Simulation summary

Crystal; Symmetry; Case; Functional; Remark; Result
gaseous ZrCl4(OH2); -; name: aquatetrachlorozirconium; r2SCAN-D4//ωB97X-D3(BJ); not checked against measurements; "vertical IP 10.56 eV; IE_ad 9.95 eV; EA (vertical) 0.76 eV; adiabatic electron affinity 1.34 eV; E(neutral) − E(anion) at the anion's equilibrium geometry 1.87 eV"
monoclinic ZrO₂; P2₁/c; N-F pair (NO–FO), lowest-energy structure taken separately for each charge; DD-r2SCAN; "the pair may not be bound; the supercell may bias an open shell's anisotropy; not checked against measurements"; "∂E^f/∂ε_biax, (001) plane, tensile ε > 0, q = +3, EF = VBM -5 meV/%; slope of defect formation energy vs. tensile strain, uniaxial stress along [100], charge +3, Fermi level at the valence band edge 44 meV/%"
NiSi(111) slab with one F atom substituted at the Ni site 1.7 Å below its Ni/Si-terminated surface; -; lattice parameters b < a < c, F moves off the lattice site on relaxation; rev-vdW-DF2; metastable, as the impurity lies over 1 eV lower away from the site; "z(F) − z(top atoms of clean surface) -1.70 Å; off-centre displacement of the fluorine atom 0.95 Å; shortest d(F–Si) 1.78 Å; Bader charge on F -0.99 e; greatest distance moved by a host atom 0.23 Å"
initially bare Si0.5Ge0.5(100), with buckled dimers (p(2×2)), after adsorbing 13.1 Br per nm²; -; reaction Br(g) → Br(surface), periodic surface cell, 1.23 nm² in area; rev-vdW-DF2//r2SCAN+rVV10; "r2SCAN+rVV10 missed its lab check on metals; a rebuilt layer, which a real surface needn't reach; one random arrangement of the alloy"; integral reaction energy at this coverage, averaged from zero coverage -2.69 eV
amorphous Ta2O5 with 4.7 OH per nm², carrying the product of O-H* + Ru(EtCp)2 → O-Ru(EtCp)* + EtCpH; -; reaction Ru(EtCp)* + H2 → RuH(EtCp)* + H* (with that H on an atom that held the fragment), 1.27 nm² cell, gas at 10 Pa; transition-state theory on r2SCAN+rVV10; "not checked against measurements; one patch of a glass that a learned potential made; the adsorbed molecule has a nearly broken bond; the slab has a lower form"; "Arrhenius activation energy for reaction from the adsorbed state (250 °C) 1.22 eV; log10 of the pre-exponential factor for the reaction from the adsorbed state in s⁻¹ at 250 °C 13.0; log10 k_fwd (k_fwd in s⁻¹, adsorbed reactant) at 250 °C 1.2; log10 of the site-normalised forward rate (s⁻¹) at 250 °C, reverse step neglected -5.1"
wurtzite-structure Al₀.₆₇Sc₀.₃₃N with 8.33% of its cation sites occupied by Ga; -; (0001) film, -2% biaxial strain, one Al₂₈Sc₁₆Ga₄N₄₈ SQS; r2SCAN+rVV10; this method missed its lab check; square of the thickness-mode electromechanical coupling factor kt 9.9 %
amorphous Ga-Zn oxide (Ga:Zn = 2:1); -; Zn atom (bonded to 4 O at 2.01 to 2.04 Å), defect-free, quenched sample 2; r2SCAN with semicore states; "such values missed their lab check; a learned potential made the glass"; C_Q(⁶⁷Zn) 28.1 MHz
reaction Ta(N(CH3)2)5(g) + 4 SiH3Cl(g) → TaSi2(s) + 2 SiH2Cl2(g) + 5 CH3NCH2(g) + 13/2 H2(g); -; -; rev-vdW-DF2; this method missed its lab check, putting depositions too far uphill; "E_elec(products) − E_elec(reactants) 5.07 eV; Gibbs free energy change at 200 °C for gaseous reactants and products each at 1 bar -1.53 eV; Gibbs free energy change at 300 °C for gaseous reactants and products each at 1 bar -2.69 eV; Gibbs free energy change at 400 °C for gaseous reactants and products each at 1 bar -3.87 eV"
ZnInGaO₄; R3m; substitutional Mg on the In site (MgIn), ordered cell, defect charge -1, defect density 1e20 cm⁻³, scattering by free carriers not included; PBEsol (partly with r2SCAN force constants) + T-matrix and Boltzmann transport; "the same calculation in r2SCAN missed its lab check on dopants that give free carriers; the defect's scattering is probably a little low; the real, disordered material conducts heat much less well"; "mode-averaged phonon-defect scattering rate at ν = 0.5 THz 0.016 ns⁻¹; mode-averaged phonon-defect scattering rate at ν = 1 THz 0.23 ns⁻¹; mode-averaged phonon-defect scattering rate at ν = 1.5 THz 1.1 ns⁻¹; mode-averaged phonon-defect scattering rate at ν = 2 THz 2.3 ns⁻¹; mode-averaged phonon-defect scattering rate at ν = 3 THz 18 ns⁻¹; mode-averaged phonon-defect scattering rate at ν = 4 THz 42 ns⁻¹"
α-quartz SiO₂; P3₂21; Li-Sn pair (Liᵢ–Sn_Si), charge +1, atom: Sn with 4 O at 1.89 to 1.96 Å, part of the defect; PBEsol ΔSCF on r2SCAN geometries; such values missed their lab check, which had only other elements; Sn 3d core-level binding energy shift relative to substitutional Sn on the Si site in charge state 0 1.18 eV
bare Mo(110); -; "Cl atom (bonded to Si; one of 2 alike) of intact adsorbed Si2Cl6, coverage 0.89 per nm²"; r2SCAN on r2SCAN+rVV10 geometries; at best metastable, as a reacted form is lower; net Bader charge of the chlorine atom in the ground state -0.73 e
clean RuAl(110) slab; -; "C atom (in C2H5Zn; bonded to 3 H and C) of reacted ZnEt2 (split into C2H5Zn (on Ru) and C2H5 (on Ru)), surface coverage 1.00 nm⁻²"; RPBE ΔSCF on r2SCAN+rVV10 geometries; "not checked against measurements; other products may be lower; a charge-transfer final state, so the main line may lie higher"; shift in carbon 1s binding energy from that of C bonded to 3 H and C in diethylzinc (DEZ) vapor, once the pre-adsorption surface work function is added -1.30 eV
nitrogen substituting for oxygen in amorphous indium gallium zinc oxide (In:Ga:Zn = 1:3:2); -; EF at the CBM, chemical potentials referenced to ½N₂ and ½O₂; DD-PBE0; "a learned potential made the glass; not checked against measurements, and a related check on crystals missed"; "SD of E_form over sites (charge state +1) 0.37 eV; SD of E_form over sites (charge state -1) 0.29 eV"
O vacancy near the interface of a SiO₂ layer on top of Si₃N₄; -; 2.6 Å from interface 2 in a-SiO₂, coordinated by 2 Si; HISS; "one site in one model; not converged with the cell's size; the same calculation in HSE06 missed its lab check"; Fermi level above the amorphous Si₃N₄ VBM at which charge states +2 and 0 have equal formation energy 1.12 eV
surface-bound NbCl₅ on silicon-terminated NbSi₂(10-12); -; -; r2SCAN+rVV10//rev-vdW-DF2; the same calculation in rev-vdW-DF2 missed its lab check on binding energies; "ΔG_ads (harmonic approximation, 200 °C, 10 Pa) -1.19 eV; ΔG_ads (harmonic approximation, 300 °C, 10 Pa) -0.90 eV; ΔG_ads (harmonic approximation, 400 °C, 10 Pa) -0.62 eV"
the gas-phase dissociation PI2⁺ → PI⁺ + I; -; -; ωB97M-V//ωB97X-D3(BJ); not checked against measurements; dissociation energy at 0 K 2.42 eV
gas-phase insertion reaction of SiCl₂ with SnCl₄ giving Sn(SiCl₃)Cl₃; -; -; ωB97X-D3(BJ); -; "Hirshfeld charge at the Sn center of the product 0.42 e; Hirshfeld charge at the Si center of the product 0.26 e"
ZrO₂:Be (Pca2₁, 6.25% cation-site substitution, 3.12% of O sites vacant for charge balance); -; cell and ions relaxed to zero stress, single Zr₃₀Be₂O₆₂ SQS cell; r2SCAN+rVV10; -; "mean Bader charge on Be atoms 1.75 e; mean Bader charge on Zr atoms 2.68 e; mean Bader charge on O atoms -1.36 e"
decomposition of surface-bound SiOH to surface-bound OH and silicon adatom on Ru(10-15); -; -; RPBE//rev-vdW-DF2; -; activation barrier relative to the adsorbed reactant 1.04 eV
reaction SiF₂Br₂(g) + e⁻ → SiFBr₂⁻(g) + F(g); -; -; ωB97M-V//ωB97X-D3(BJ); not checked against measurements; thermodynamic threshold (T = 0 K) 3.56 eV
gaseous CF2Cl; -; name: chlorodifluoromethyl radical; CCSD(T)//ωB97X-D3(BJ); not checked against measurements; "vertical IP 10.01 eV; EA (vertical) 0.58 eV; E(neutral) − E(anion) at the anion's equilibrium geometry 3.58 eV"
GaAs; F-43m; ordered C-for-Ga substitution (1 per 8 Ga sites), charge-neutral Ga₇CAs₈ cell with F-43m symmetry, under [111] uniaxial tensile stress, remaining stresses zero; r2SCAN; run without spin, though a magnetic state lies lower at the highest stress; "ε_trans along [1-10] at ε_axial = +1% -0.2 %; ε_trans along [1-10] at ε_axial = +2.5% -0.5 %; ε_trans along [1-10] at ε_axial = +5% -1.0 %; ε_trans along [1-10] at ε_axial = +6.2% -1.3 %; ε_trans along [1-10] at ε_axial = +7.5% -1.5 %; ε_trans along [1-10] at ε_axial = +10% -1.8 %"
(0001) surface of β-Si₃N₄ bearing 6.0 NH₂ and 6.0 NH per square nanometer; -; band of the free N-H stretch of hydrogen-bonded NH2 bonded to Hf and Si (one mode per cell) at the reacting site after the step N-HfCl3* + NH3 → N-HfCl2(NH2)* + HCl (earlier: HfCl4 binds at N-H and loses Cl as HCl), computational cell 1.5 nm² in area; r2SCAN+rVV10; "not checked against measurements; the product may have lower forms"; infrared intensity per cell for polarization perpendicular to the surface 12 km/mol
aqueous-phase [Zn(HSO₄)(H₂O)₅]+; -; "octahedral, singlet, ligand bound by 1 sulfuryl O, protonated at sulfuryl O; ligand, in any protonation state: sulfate"; ωB97M-V/SMD//B3LYP-D4 with 12 explicit outer waters; -; total charge on the outer waters from IAO population analysis 0.47 e
aqueous cleavage of the Si-Si bond of SiH(OH)-SiH2 in the ring SiH(OH)(SiH2)3 (a cluster model of amorphous silicon) by HF; -; 3 extra explicit H2O, [etchant] = 1 M, associative pathway; PBE0-D3(BJ)/SMD//B3LYP-D4; "this method missed its lab check; in ωB97M-V/SMD it lies below a neighboring minimum, so is no barrier from that side"; free energy of the third activated complex (H transfer) relative to the sum of the individual reactant free energies at 25 °C 14.6 kJ/mol
the reaction Ta((CH3)3CN)(N(CH3)2)3(g) + 3 [Al(CH3)2Cl]2(g) → Al3Ta(s) + 3 Al(CH3)Cl2(g) + CH3C(CH2)CH3(g) + 3 CH3NCH2(g) + 3/2 C2H4(g) + HCN(g) + 2 H2(g) + 5 CH4(g); -; -; ωB97M(2) with measured sublimation enthalpies and rev-vdW-DF2's formation energy of the solid; the same calculation in ωB97M-V missed its lab check; ΔHr at 298 K 8.90 eV
dissociation of gaseous ZrCl₄(NH₃) into ZrCl₄ and NH₃; -; -; r2SCAN-D4//ωB97X-D3(BJ); not checked against measurements; bond dissociation energy D_0 0.90 eV
gas-phase ligand-exchange reaction HfCl₄ + AlI₃ → HfCl₃I + AlClI₂; -; -; r2SCAN-D4//ωB97X-D3(BJ); not checked against measurements; H(products) − H(reactants) at 298 K 5.9 kJ/mol
phosphosilicate glass with one P to eight Si (modelled as Si32P4O74); -; reaction P-O + HCl → P-Cl + H-O of one molecule with one P-O bond, at one 1.57 Å bond picked as typical, with the attacked P bonded to 4 O, and the leaving O to 1 P and 1 Si at an angle of 122° to the bond, in the product; r2SCAN+rVV10; "the glass is a bond-switching model; other bonds change too"; "distance between the attacked P and the leaving O 2.60 Å; P···Cl separation of the attacked centre and the guest molecule's Cl 1.99 Å; d(Cl_molecule–H_transferred) 3.49 Å; O(leaving)–H(transferred) distance 0.96 Å"
an O vacancy holding two H in amorphous Ga-Zn oxide (Ga:Zn = 1:5); -; mean over sites; r2SCAN; "a learned potential made the glass; not checked against measurements"; "lowest barrier for a single H hop between metal atoms, charge state 0 0.65 eV; lowest single-hop activation energy Ea for hydroxyl formation by one of two metal-bound H, the other staying on a metal (charge 0) 1.86 eV; H₂ formation barrier from two metal-bound H (lowest single hop, charge state 0) 1.75 eV"
HfZrO4; Pc; Fe on Hf's site, polar orthorhombic phase, Hf and Zr in alternate (001) planes, charge -1, spin 5/2, about C1 symmetry, nucleus: Zr with 7 O at 2.02 to 2.29 Å, 3.59 Å from the atom with the most spin; PBEsol on HSE06 geometries; "hardly checked against measurements for such a metal; the isotropic part lacks core polarization"; axial hyperfine parameter b of ⁹¹Zr (defined by A∥ = a + 2b) -0.39 MHz
organosilicate glass (SiCOH) with CH3/Si = 2/3 (Si₂₇C₁₈O₄₅H₅₄ model); -; one NH3 molecule, most favorable site in one cell, center to nearest glass atom 2.11 Å before insertion, shortest contact after insertion 2.22 Å for H–H; r2SCAN+rVV10; "not checked against measurements; the glass is a bond-switching model"; "gas insertion energy E_ins (w.r.t. the free gas, negative for binding) -0.39 eV; zero-point vibrational energy (ZPVE) correction to the solution energy 0.06 eV"